Simulation summary

Task: estimate the r2SCAN result for interstitial Li in alpha-quartz SiO2 in P3221 (net spin 1 μB at charge 0 and 0 μB at charge -1) (remark: one charge is never the lowest (negative U); one vibration describes it poorly; such barriers missed their lab check, and real ones can be far lower).
Answer: classical capture barrier from the configuration-coordinate curves (electron capture at charge 0) 1.97 eV

Q: What does HSE06 on r2SCAN+rVV10 geometries give for 2H-WS2 (P63/mmc) with Nb on 12.5% of the W sites (2.3×10²¹ cm⁻³) (bulk layered crystal, periodic array of neutral dopants, at the undoped r2SCAN+rVV10 lattice, no spin-orbit coupling) (remark: not checked against measurements)?
A: The energy of the conduction valley at 0.25 of the way from K to H relative to the band edge (undoped host) is 0.125 eV.

Task: estimate the ωB97M-V//ωB97X-D3(BJ) result for gaseous AlCl2(NSi2H6) (name: dichloro(disilylamido)aluminium).
Answer: change in the cation's energy on relaxing from the neutral's geometry -0.61 eV

Task: estimate the HSE06 result for an interstitial palladium atom in bixbyite In2O3 (Δμi = 0 for all elements, relative to the elemental phases) (remark: a lower state may be missing; a hybrid suits this metal reservoir poorly; not checked against measurements).
Answer: formation energy with Fermi level at valence band top (charge 0) 3.70 eV

Q: What does rev-vdW-DF2 give for Rh(acac)3 adsorbed on Rh(111) precovered with 5.1 O per nm² (1.57 nm² cell, acac: acetylacetonate)?
A: The shortest bond from adsorbate C to surface Rh is 2.16 Å, the shortest bond from adsorbate O to surface Rh is 2.02 Å, the longest C-C bond length within the adsorbate is 1.52 Å, the longest Rh-O bond length within the adsorbate is 2.08 Å and the longest C-O bond length within the adsorbate is 1.40 Å.

Q: What does transition-state theory on RPBE//r2SCAN+rVV10 give for the reaction AsH3(g) → AsH2* + H* (dissociative adsorption) at the two atoms of one dimer (bare Si and bare Si) on clean Si(001)-(2×1) with one subsurface Sn atom just below the reaction site (2.36 nm² supercell) (remark: r2SCAN+rVV10 missed its lab check on barriers)?
A: The log10 of the rate of crossing the barrier in s⁻¹ (from the gas at 1 Torr, per free site, 400 °C) is 0.9, the log10 of the rate of crossing the barrier in s⁻¹ (from the gas at 1 Torr, per free site, 600 °C) is 1.3, the log10 of the rate of crossing the barrier in s⁻¹ (from the gas at 1 Torr, per free site, 800 °C) is 1.6 and the log10 of the rate of crossing the barrier in s⁻¹ (from the gas at 1 Torr, per free site, 1000 °C) is 1.8.

Task: estimate the r2SCAN-D4//ωB97X-D3(BJ) result for gaseous Re(O)H⁺ (doublet, cation of: hydridooxorhenium) (remark: a ground state's spin is unsure).
Answer: electronic energy of the quartet relative to the doublet -0.06 eV

Task: estimate the ωB97X-D3(BJ) result for gaseous Rh(acac)3⁺ (doublet, cation of: tris(acetylacetonato)rhodium).
Answer: Hirshfeld charge on the Rh atom 0.59 e, least positive Hirshfeld charge on one acetylacetonato ligand -0.04 e, most positive Hirshfeld charge on one acetylacetonato ligand 0.49 e, Hirshfeld spin population on the Rh atom 0.08, lowest Hirshfeld spin population on one acetylacetonato ligand 0.00 and highest Hirshfeld spin population on one acetylacetonato ligand 0.88

Task: estimate the r2SCAN-D4//ωB97X-D3(BJ) result for vapor-phase Si2H6 addition to MoO2Cl2 producing MoO(SiH3O)(SiH3)Cl2 (remark: not checked against measurements).
Answer: activation enthalpy at 298 K (from separated reactants, singlet path) 126.0 kJ/mol

Task: estimate the RPBE on rescaled rev-vdW-DF2 geometries result for F substituting for one Mo atom 2.3 Å beneath the stepped Mo(321) surface (F displaced from the lattice site after relaxation) (remark: the same calculation in rev-vdW-DF2 missed its lab check on pure metals).
Answer: substitution energy (F taken from gaseous HF minus ½ H2, Mo returned to solid Mo) 3.87 eV and segregation energy (from the like site 4.0 Å deep, negative if this site is favored) -0.18 eV

Q: What does HSE06 give for an iron substitutional on aluminum in ordered In0.75Al0.25As in P-43m, cubic (ordered phase of the alloy) (remark: this method missed its lab check)?
A: The highest stable charge is 0.00 e and the lowest stable charge is -1 e.

Task: estimate the HSE06-D3//r2SCAN+rVV10 result for HfI4 adsorbed on hydroxylated m-HfO2(-111), 2.3 terminal + 2.3 bridging OH nm⁻² (coverage 0.76 per nm², reacted: split into HfI3 (on Hf and O) and I (on Hf), 1 Hf-I bond opened) (remark: not checked against measurements; other products may be lower).
Answer: reactive adsorption energy from the gas (negative if exothermic) -3.95 eV

Task: estimate the B3LYP-D4/C-PCM result for the first transition state in the aqueous cleavage of the Si-Si bond of Si(AsH2)(SiH3)(OH)-SiH3 (a cluster model of silicon with arsenic) by OH⁻ (3 further explicit waters, etchant at 1 mol/L, associative path; at this point: Si-O forms).
Answer: Si-Si distance (bond to the leaving group) 2.340 Å, magnitude of the imaginary frequency 86 cm-1, Si-O distance (forming bond) 2.526 Å and angle between the forming bond and the bond to the leaving group 74 degrees

Q: What does B2GP-PLYP-D3(BJ)//ωB97X-D3(BJ) give for the gas-phase dissociative electron attachment e⁻ + W(tBu)Cl5 → WCl5 + tBu⁻ (remark: not checked against measurements)?
A: The thermochemical threshold energy at 0 K is 1.02 eV.

Q: What does B2GP-PLYP-D3(BJ)//ωB97X-D3(BJ) give for the gas-phase dissociative ionization e⁻ + CrCp2 → CrCp + Cp⁺ + 2 e⁻ (remark: not checked against measurements)?
A: The thermochemical threshold energy at 0 K is 12.14 eV.

Task: estimate the RPBE//rev-vdW-DF2 result for the elementary step CH2CHO* + * → CHCHO* + H* on Cu(111) (remark: not checked against measurements).
Answer: reaction energy (each species adsorbed separately) 0.37 eV